clean (111) surface of germanium in its 2×2 adatom reconstruction, reaction AsCl3(g) → AsCl2* + Cl* (dissociative adsorption; AsCl2 goes to the Ge rest atom and Cl to the Ge adatom) at an adatom and the nearest rest atom (bare Ge and bare Ge), periodic surface cell, 1.66 nm²; r2SCAN+rVV10; d(As-Ge) of the new bond, product: 2.50 Å; d(Cl-Ge) of the new bond, product: 2.19 Å